We ran DFT (PBEsol) on orthorhombic CaMg2Te3 in Immm, No. 71 and found that its isotropic aggregate VS is 2.431 km/s and its ΘD (elastic) is 265.8 K.

When rhombohedral CoWF6 in R-3, No. 148 is calculated with DFT (PBEsol), the isotropic aggregate VS is 1.862 km/s and the ΘD (elastic) is 253.5 K.

We ran SevenNet-l3i5 (machine-learned potential) on monoclinic K2SnHfTe2Se2 in P2/m, No. 10 and found that its isotropic aggregate VS is 1.656 km/s and its ΘD (elastic) is 172.8 K.

When K3La3S3Te2Se in Cm is calculated with MACE-MPA-0 (machine-learned potential), the isotropic aggregate VS is 2.093 km/s and the ΘD (elastic) is 214.4 K.

We ran HSE12s on monoclinic Ag2CdGeS3Se in Cm, No. 8 and found that its isotropic aggregate VS is 1.908 km/s and its ΘD (elastic) is 221.3 K.

When triclinic Mg3Zn3S2Se2Te2 in P1, No. 1 is calculated with PET-MAD-S 1.6 (machine-learned potential), the isotropic aggregate VS is 2.290 km/s and the ΘD (elastic) is 260.2 K.

When La2Ni4AsPN2 in Amm2 is calculated with SevenNet-l3i5 (machine-learned potential), the isotropic aggregate VS is 2.651 km/s and the ΘD (elastic) is 365.6 K.

When BaAl2S4 in Cccm is calculated with DFT (PBEsol), the isotropic aggregate VS is 2.559 km/s and the ΘD (elastic) is 290.6 K.

We ran hybrid DFT (HSE06) on Nb2CSi in Pmm2 and found that its isotropic aggregate VS is 3.379 km/s and its ΘD (elastic) is 465.3 K.

When monoclinic Sr2Mg2Ag4AlIn3 in Cm, No. 8 is calculated with PET-MAD-S 1.6 (machine-learned potential), the isotropic aggregate VS is 1.867 km/s and the ΘD (elastic) is 215.3 K.

We ran PET-OMAD-S (machine-learned potential) on cubic Mo6GaGe in Pm-3, No. 200 and found that its isotropic aggregate VS is 3.491 km/s and its ΘD (elastic) is 471.6 K.

We ran MACE-MPA-0 (machine-learned potential) on monoclinic Sr2MgAl2In in Cm, No. 8 and found that its isotropic aggregate VS is 2.423 km/s and its ΘD (elastic) is 264.2 K.

We ran DFT (r2SCAN) on cubic FeRu3Si4 in Im-3m, No. 229 and found that its isotropic aggregate VS is 3.756 km/s and its ΘD (elastic) is 547.4 K.

When tetragonal Nb3CoMo4 in P4/mmm, No. 123 is calculated with DFT (PBEsol), the isotropic aggregate VS is 2.892 km/s and the ΘD (elastic) is 388.0 K.

When monoclinic Sc6As2PSe3 in C2/m, No. 12 is calculated with PET-MAD-S 1.6 (machine-learned potential), the isotropic aggregate VS is 3.374 km/s and the ΘD (elastic) is 409.5 K.

We ran hybrid DFT (HSE06) on triclinic Cd2Mg3ZnS6 in P1, No. 1 and found that its isotropic aggregate VS is 2.559 km/s and its ΘD (elastic) is 300.5 K.

We ran DFT (PBEsol) on tetragonal Hf2SiGeO8 in I-4m2, No. 119 and found that its isotropic aggregate VS is 3.706 km/s and its ΘD (elastic) is 552.9 K.

We ran DFT-LDA on orthorhombic MgRuSn in Pmmm, No. 47 and found that its isotropic aggregate VS is 2.894 km/s and its ΘD (elastic) is 354.5 K.

When CaZn2Al2Se6 in P1 is calculated with DFT (PBEsol), the isotropic aggregate VS is 1.950 km/s and the ΘD (elastic) is 220.3 K.

We ran SevenNet-0 (machine-learned potential) on La6N2O2Se3S in Cm and found that its isotropic aggregate VS is 2.203 km/s and its ΘD (elastic) is 253.0 K.

When monoclinic TlMgGaI2Br4 in C2, No. 5 is calculated with DFT (PBEsol), the isotropic aggregate VS is 1.182 km/s and the ΘD (elastic) is 122.7 K.

We ran PET-OMAD-S (machine-learned potential) on rhombohedral SrCdSn2O6 in R3, No. 146 and found that its isotropic aggregate VS is 2.614 km/s and its ΘD (elastic) is 364.4 K.

We ran DFT (PBEsol) on monoclinic BaSr5SPo3Te2 in Cm, No. 8 and found that its isotropic aggregate VS is 1.922 km/s and its ΘD (elastic) is 191.7 K.

When triclinic Be3Zn3Te4Se2 in P1, No. 1 is calculated with MACE-MPA-0 (machine-learned potential), the isotropic aggregate VS is 2.401 km/s and the ΘD (elastic) is 275.6 K.

When orthorhombic Mn4Zn3GaGe4 in Amm2, No. 38 is calculated with MACE-MPA-0 (machine-learned potential), the isotropic aggregate VS is 2.344 km/s and the ΘD (elastic) is 316.7 K.

When orthorhombic GaAlB2N4 in Amm2, No. 38 is calculated with optB86b-vdW, the isotropic aggregate VS is 6.376 km/s and the ΘD (elastic) is 1037 K.

When orthorhombic NbCuNi6 in Cmmm, No. 65 is calculated with SevenNet-l3i5 (machine-learned potential), the isotropic aggregate VS is 2.662 km/s and the ΘD (elastic) is 393.0 K.

We ran DFT (r2SCAN) on tetragonal Zr2SiGeO8 in I-4m2, No. 119 and found that its isotropic aggregate VS is 4.430 km/s and its ΘD (elastic) is 655.1 K.

We ran SevenNet-l3i5 (machine-learned potential) on monoclinic K3TlIn2I6 in Cm, No. 8 and found that its isotropic aggregate VS is 1.016 km/s and its ΘD (elastic) is 95.14 K.

When CsRb2KI4 in Cmmm is calculated with PET-MAD-S 1.6 (machine-learned potential), the isotropic aggregate VS is 1.300 km/s and the ΘD (elastic) is 116.1 K.

We ran PET-OMat-S (machine-learned potential) on Ca3Mg3Ag5Au in Cm and found that its isotropic aggregate VS is 1.747 km/s and its ΘD (elastic) is 203.9 K.

We ran PET-OMat-S (machine-learned potential) on orthorhombic IrSiGe in Pmn21, No. 31 and found that its isotropic aggregate VS is 2.611 km/s and its ΘD (elastic) is 340.6 K.